DFT results

Calculations on Mo/N-terminated β-Mo2N(001) with adsorbed MoO2(HBr)(NH2) with r2SCAN+rVV10//rev-vdW-DF2 (remark: the same calculation in rev-vdW-DF2 missed its lab check; some starts fell apart, so it may be short-lived) yield a formation energy E_f with respect to solid molybdenum and gaseous HBr, NH3, H2O and H2 of -3.73 eV.

Calculations on Ta(CH2)(CH3)2Cl2 adsorbed on (10-11)-oriented ε-TaN terminated by nitrogen atoms with rev-vdW-DF2 (remark: this method missed its lab check) yield a ΔEf [Ta(s), CH4(g), HCl(g), H2(g) reference] of -2.82 eV.

With r2SCAN+rVV10//rev-vdW-DF2, we obtain for CH2 adsorbed on the Al-terminated RuAl(100) surface (remark: the same calculation in rev-vdW-DF2 missed its lab check) a formation energy w.r.t. CH4(g) + H2(g) of 1.34 eV.

Calculations on SiClF2/IrSi(011), Si-terminated, axes b < a < c with RPBE//rev-vdW-DF2 (remark: the same calculation in rev-vdW-DF2 missed its lab check; some starts fell apart, so it may be short-lived) yield a formation energy relative to HF(g), SiH4(g), HCl(g) and H2(g) of -3.71 eV.